Simulation summary

LaZrN$_2$ (R-3m, No. 166), neutral C at an interstitial site (C$_\text{i}$), pure-element reservoirs, 28-atom supercell
functional: MACE-MPA-0 (machine-learned potential)
E$_{form}$: 3.1 eV

In$_7$N$_6$As (P1, No. 1), neutral In vacancy (V$_\text{In}$) (site 5 of 7), pure-element reservoirs, 28-atom supercell
functional: LDA
remark: doubtful: it includes the strain energy of another functional's geometry
E$_{form}$: 3.1 eV

NbV$_4$In (F-43m, No. 216), neutral antisite vanadium on the In sublattice, pure-element reservoirs, 24-atom supercell
functional: HSE06
remark: doubtful: it includes the strain energy of another functional's geometry
E$_{form}$: 0.1 eV

Cu$_2$ZnI$_4$ (P-42m, No. 111), neutral Zn vacancy (V$_\text{Zn}$), pure-element reservoirs, 28-atom supercell
functional: HSE06
remark: doubtful: it includes the strain energy of another functional's geometry
E$_{form}$: 3.2 eV

Hf$_2$ZrTiSi$_8$ (C222, No. 21), neutral antisite Zr on the Hf sublattice (Zr$_\text{Hf}$), pure-element reservoirs, 24-atom supercell
functional: PBEsol
E$_{form}$: -0.1 eV

SrCaCr$_2$O$_8$ (I-4m2, No. 119), neutral O vacancy (V$_\text{O}$) (site 2 of 2), pure-element reservoirs, 36-atom supercell
functional: HSE06
E$_{form}$: 2.9 eV

CsGaBr$_4$ (Pnma, No. 62), neutral Ga vacancy (V$_\text{Ga}$), pure-element reservoirs, 24-atom supercell
functional: PBEsol
E$_{form}$: 4.8 eV

Pt$_4$Sn (C2/c, No. 15), neutral antisite Pt on the Sn sublattice (Pt$_\text{Sn}$), Pt-rich environment, 30 atoms per supercell
functional: LDA
remark: doubtful: it includes the strain energy of another functional's geometry
E$_{form}$: 1.1 eV

TiMoAl6 (P4/mmm), neutral N interstitial, 32-atom cell, from the pure elements
functional: LDA
remark: doubtful: it includes the strain energy of another functional's geometry
E$_{form}$: -0.9 eV

Ca$_2$CoNi$_3$As$_4$ (P-4m2, No. 115), neutral antisite Co on the As sublattice (Co$_\text{As}$) (site 1 of 3), pure-element reservoirs, 30-atom supercell
functional: MACE-MPA-0 (machine-learned potential)
E$_{form}$: 1.2 eV

NbWS$_2$Se$_2$ (Cm, No. 8), neutral antisite S on the Se sublattice (S$_\text{Se}$) (site 1 of 4), pure-element reservoirs, 24-atom supercell
functional: vdW-DF3-opt1
remark: doubtful: it includes the strain energy of another functional's geometry
E$_{form}$: -0.5 eV

FeNi$_3$S$_4$ (P-43m, No. 215), neutral Fe vacancy (V$_\text{Fe}$), pure-element reservoirs, 32-atom supercell
functional: PET-OMat-S (machine-learned potential)
E$_{form}$: 1.7 eV

Sr$_2$AgGa$_3$Ge$_4$ (P-4m2, No. 115), neutral antisite Ag on the Ga sublattice (Ag$_\text{Ga}$) (5-fold site), pure-element reservoirs, 30-atom supercell
functional: PET-OMat-S (machine-learned potential)
E$_{form}$: 0.0 eV

Gd$_2$CuS$_2$Te$_2$O$_{14}$ (P-1, No. 2), neutral O vacancy (V$_\text{O}$) (site 1 of 7), pure-element reservoirs, 42-atom supercell
functional: MACE-MPA-0+D3(BJ) (machine-learned potential)
E$_{form}$: 2.7 eV

monoclinic Mo4SSeTe6 (Cm, monoclinic), neutral tellurium-on-molybdenum antisite (site 3 of 4), 24-atom cell, from the pure elements
functional: r2SCAN+SOC
remark: doubtful: it includes the strain energy of another functional's geometry
E$_{form}$: 3.9 eV

Sc$_4$ZnS$_2$ (Cmcm, No. 63), neutral Sc vacancy (V$_\text{Sc}$) (next to 2 S and 2 Zn), pure-element reservoirs, 28-atom supercell
functional: PBEsol
remark: doubtful: it relaxed to a cell whose proportions differ from the given one's by over 8%
E$_{form}$: 2.6 eV

TiMo$_3$S$_2$Te$_6$ (P3m1, No. 156), neutral antisite Mo on the Te sublattice (Mo$_\text{Te}$) (site 4 of 6), pure-element reservoirs, 36-atom supercell
functional: LDA
remark: doubtful: it includes the strain energy of another functional's geometry
E$_{form}$: 4.3 eV

Si$_7$Ge$_2$Sn$_5$ (P1, No. 1), neutral antisite Si on the Sn sublattice (Si$_\text{Sn}$) (site 3 of 5), pure-element reservoirs, 42-atom supercell
functional: SG4
remark: doubtful: it includes the strain energy of another functional's geometry
E$_{form}$: 0.1 eV

K2Sb2SeTe3 (P1), neutral Se-on-Sb antisite (site 1 of 2), 32-atom cell, from the pure elements
functional: MS1
remark: doubtful: it includes the strain energy of another functional's geometry
E$_{form}$: 1.1 eV

Ca$_2$Zn$_6$Si$_3$ (P31m, No. 157), neutral antisite Si on the Zn sublattice (Si$_\text{Zn}$) (4-fold site), pure-element reservoirs, 33-atom supercell
functional: HSE06
remark: doubtful: it includes the strain energy of another functional's geometry
E$_{form}$: 0.3 eV

La$_2$Pt$_3$Sn (P6$_3$/mmc, No. 194), neutral Pt vacancy (V$_\text{Pt}$) (next to 3 Pt), pure-element reservoirs, 36-atom supercell
functional: TM
remark: doubtful: it includes the strain energy of another functional's geometry
E$_{form}$: 1.5 eV

Y$_3$IrAl$_3$SnGe (P3, No. 143), neutral Y vacancy (V$_\text{Y}$), pure-element reservoirs, 27-atom supercell
functional: LDA
remark: doubtful: it includes the strain energy of another functional's geometry
E$_{form}$: 3.5 eV

CsRhSe$_2$ (P-3m1, No. 164), neutral Rh interstitial (Rh$_\text{i}$), pure-element reservoirs, 36-atom supercell
functional: PBEsol
remark: doubtful
E$_{form}$: 2.5 eV

Pb$_5$SnSe$_6$ (P-3m1, No. 164), neutral Se vacancy (V$_\text{Se}$) (site 2 of 3), pure-element reservoirs, 36-atom supercell
functional: PET-OMat-S (machine-learned potential)
E$_{form}$: 2.1 eV

YZr5N6 (C2/m), neutral Zr vacancy (site 2 of 3), 36-atom cell, from the pure elements
functional: HSE06
remark: doubtful: it includes the strain energy of another functional's geometry
E$_{form}$: 3.0 eV

Ca$_2$Mg$_3$Ga (R-3m, No. 166), neutral antisite Ga on the Mg sublattice (Ga$_\text{Mg}$), pure-element reservoirs, 24-atom supercell
functional: PBEsol
E$_{form}$: -0.6 eV

IrCo3Al4 (P4/mmm), neutral Ir vacancy, 32-atom cell, from the pure elements
functional: MACE-MPA-0 (machine-learned potential)
E$_{form}$: 2.0 eV

W2MoCo3 (Pmm2), neutral Co vacancy (next to 6 Co, 1 Mo and 5 W), 36-atom cell, from the pure elements
functional: r2SCAN
E$_{form}$: 1.6 eV

PtNi$_4$CuAl$_6$ (P4mm, No. 99), neutral Ni vacancy (V$_\text{Ni}$) (site 1 of 4), pure-element reservoirs, 24-atom supercell
functional: MACE-MPA-0 (machine-learned potential)
E$_{form}$: 1.2 eV

Zr$_3$PtNi$_2$Zn$_3$ (P31m, No. 157), neutral antisite Zn on the Zr sublattice (Zn$_\text{Zr}$), pure-element reservoirs, 27-atom supercell
functional: r2SCAN
E$_{form}$: 1.6 eV

CdZn6Te7 (R3m), neutral Zn vacancy (site 5 of 6), 42-atom cell, from the pure elements
functional: LDA
remark: doubtful: it includes the strain energy of another functional's geometry
E$_{form}$: 2.3 eV

CaAu7 (Fm-3m), neutral Au vacancy (next to 10 Au and 2 Ca), 32-atom cell, Au-rich
functional: r2SCAN
E$_{form}$: 0.3 eV